## NbVN2 [Pmm2]
PBE results
average DOS within approximately ±0.2 eV of the Fermi level: 0.136 states/eV per atom

## YSn3 [Pm-3m]
LDA (VWN) results
remark: doubtful
average DOS within approximately ±0.2 eV of the Fermi level: 0.477 states/eV per atom
Fermi-surface average of v_F: 7.227 10⁵ m/s